Computed values

We ran DD-PBE0 on HSE06 geometries on a vacancy of O next to a vacancy of O in β-Ga2O3 in C2/m (charge +1, spin 1/2, on the O site with 3 Ga at a mean 1.91 Å and the O site with 3 Ga at a mean 1.87 Å, about C1 symmetry, nucleus: O with 4 Ga at 1.91 to 2.08 Å, 4.23 Å from the atom with the most spin) (remark: this charge is never the stable one) and found that its isotropic ¹⁷O hyperfine coupling a is -37.3 MHz, its axial ¹⁷O hyperfine coupling b (A∥ = a + 2b) is -3.71 MHz, its quadrupole coupling eQVzz/h of ¹⁷O is -2.64 MHz and its net spin on the atom (in its Voronoi cell) is 0.028 electrons. When carbon substituting for oxygen neighboring titanium substituting for hafnium in monoclinic HfO2 in P2_1/c, monoclinic (charge -1, spin 1/2, on the O site with 4 Hf at a mean 2.20 Å, about C1 symmetry, nucleus: O with 3 Hf at 2.09 to 2.22 Å and 1 Ti at 2.36 Å, 2.64 Å from the atom with the most spin) is calculated with PBEsol on HSE06 geometries (remark: this charge is never the stable one), the isotropic ¹⁷O hyperfine coupling a is -13.4 MHz, the axial ¹⁷O hyperfine coupling b (A∥ = a + 2b) is -4.47 MHz, the quadrupole coupling eQVzz/h of ¹⁷O is -1.16 MHz and the net spin on the atom (in its Voronoi cell) is 0.030 electrons. We ran HSE06 hybrid DFT on lanthanum substituting for aluminum neighboring zirconium substituting for aluminum in α-Al2O3 in R-3c, rhombohedral (charge -1, spin 1, about C1 symmetry, nucleus: O with 3 Al at 1.82 to 2.02 Å and 1 La at 2.42 Å, 3.35 Å from the atom with the most spin) and found that its isotropic ¹⁷O hyperfine coupling a is -6.02 MHz, its axial ¹⁷O hyperfine coupling b (A∥ = a + 2b) is -1.52 MHz, its quadrupole coupling eQVzz/h of ¹⁷O is 3.31 MHz, its field-gradient asymmetry η is 0.56, its net spin on the atom (in its Voronoi cell) is 0.045 electrons and its net s spin on the atom (in its PAW sphere) is 0.001 electrons. When carbon substituting for oxygen neighboring silicon substituting for hafnium in HfZrO4 in Pc, monoclinic (polar orthorhombic phase, Hf and Zr in alternate (001) planes, charge +1, spin 1/2, on the O site with 2 Hf and 1 Zr at a mean 2.11 Å, about C1 symmetry, nucleus: O with 2 Zr at 2.02 to 2.16 Å and 1 Hf at 2.08 Å, 2.78 Å from the atom with the most spin) is calculated with HSE06 hybrid DFT, the isotropic ¹⁷O hyperfine coupling a is -8.91 MHz, the axial ¹⁷O hyperfine coupling b (A∥ = a + 2b) is -3.62 MHz, the quadrupole coupling eQVzz/h of ¹⁷O is 1.55 MHz, the field-gradient asymmetry η is 0.42, the net spin on the atom (in its Voronoi cell) is 0.023 electrons and the net s spin on the atom (in its PAW sphere) is 0.001 electrons. We ran DD-PBE0 on HSE06 geometries on copper substituting for yttrium in cubic Y2O3 in Ia-3, cubic (charge +1, spin 1/2, on the Y site with 6 O at a mean 2.28 Å, about C1 symmetry, nucleus: O with 1 Cu at 1.90 Å and 3 Y at 2.29 to 2.41 Å, 3.09 Å from the atom with the most spin) and found that its isotropic ¹⁷O hyperfine coupling a is -2.36 MHz, its axial ¹⁷O hyperfine coupling b (A∥ = a + 2b) is -3.27 MHz, its quadrupole coupling eQVzz/h of ¹⁷O is -7.03 MHz and its net spin on the atom (in its Voronoi cell) is 0.018 electrons. When manganese substituting for zirconium in monoclinic ZrO2 (charge -1, spin 2, about C1 symmetry, nucleus: O with 1 Mn at 1.93 Å and 2 Zr at 2.06 Å, 1.93 Å from the atom with the most spin) is calculated with r²SCAN on HSE06 geometries (remark: in a test radical the isotropic part was over 25% off the all-electron value), the isotropic ¹⁷O hyperfine coupling a is -1.38 MHz and the axial ¹⁷O hyperfine coupling b (A∥ = a + 2b) is 1.94 MHz. When antisite zinc on the gallium sublattice neighboring a vacancy on the oxygen sublattice in InGaZnO4 in P2/m, monoclinic (Ga and Zn ordered in rows, charge 0, spin 1/2, on the O site with 2 Ga and 2 Zn at a mean 1.99 Å, about Cs symmetry, nucleus: O with 2 Ga at 1.87 to 1.95 Å and 2 Zn at 2.05 to 2.21 Å, 2.21 Å from the atom with the most spin, mean of 2 alike) is calculated with DD-PBE0 on HSE06 geometries (remark: this charge is never the stable one), the isotropic ¹⁷O hyperfine coupling a is -57.5 MHz, the axial ¹⁷O hyperfine coupling b (A∥ = a + 2b) is -5.39 MHz and the net spin on the atom (in its Voronoi cell) is 0.042 electrons. We ran PBEsol on HSE06 geometries on iridium substituting for germanium in rutile GeO2 (charge 0, spin 1/2, about D2h symmetry, nucleus: O with 3 Ge at 1.88 to 1.91 Å, 3.93 Å from the atom with the most spin, mean of 8 alike) and found that its isotropic ¹⁷O hyperfine coupling a is -1.02 MHz, its axial ¹⁷O hyperfine coupling b (A∥ = a + 2b) is -0.65 MHz, its quadrupole coupling eQVzz/h of ¹⁷O is 7.77 MHz and its net spin on the atom (in its Voronoi cell) is 0.003 electrons. We ran r²SCAN on HSE06 geometries on Rh on Zn's site in wurtzite ZnO in P63mc (charge +1, spin 1, about C3v symmetry, nucleus: O with 4 Zn at 1.96 to 1.98 Å, 4.97 Å from the atom with the most spin, mean of 6 alike) (remark: in a test radical the isotropic part was over 25% off the all-electron value) and found that its isotropic ¹⁷O hyperfine coupling a is -2.04 MHz and its axial ¹⁷O hyperfine coupling b (A∥ = a + 2b) is -0.58 MHz. When aluminum substituting for silicon neighboring antisite silicon on the hafnium sublattice in hafnon (HfSiO4) (charge -2, spin 1/2, about C1 symmetry, nucleus: O with 1 Si at 1.67 Å, 1 Al at 1.75 Å and 1 Hf at 2.22 Å, 1.67 Å from the atom with the most spin) is calculated with r²SCAN on HSE06 geometries (remark: in a test radical the isotropic part was over 25% off the all-electron value), the isotropic ¹⁷O hyperfine coupling a is -57.5 MHz and the axial ¹⁷O hyperfine coupling b (A∥ = a + 2b) is -8.48 MHz. We ran HSE06 hybrid DFT on F on O's site next to S on O's site in alpha-quartz SiO2 in P3221 (charge 0, spin 1/2, about C1 symmetry, nucleus: O with 2 Si at 1.62 Å, 3.3 Å from the atom with the most spin) (remark: this charge is never the stable one) and found that its isotropic ¹⁷O hyperfine coupling a is -7.10 MHz, its axial ¹⁷O hyperfine coupling b (A∥ = a + 2b) is -1.16 MHz, its quadrupole coupling eQVzz/h of ¹⁷O is -5.38 MHz, its field-gradient asymmetry η is 0.20, its net spin on the atom (in its Voronoi cell) is 0.015 electrons and its net s spin on the atom (in its PAW sphere) is 0.001 electrons. We ran HSE06 hybrid DFT on yttrium substituting for lanthanum neighboring zirconium substituting for lanthanum in hexagonal La2O3 (charge 0, spin 1/2, about Cs symmetry, nucleus: O with 1 Zr at 2.12 Å, 1 Y at 2.25 Å and 2 La at 2.43 Å, 2.12 Å from the atom with the most spin) (remark: this charge is never the stable one) and found that its isotropic ¹⁷O hyperfine coupling a is -3.95 MHz, its axial ¹⁷O hyperfine coupling b (A∥ = a + 2b) is -4.53 MHz, its quadrupole coupling eQVzz/h of ¹⁷O is -0.54 MHz, its field-gradient asymmetry η is 0.70, its net spin on the atom (in its Voronoi cell) is 0.065 electrons and its net s spin on the atom (in its PAW sphere) is 0.001 electrons.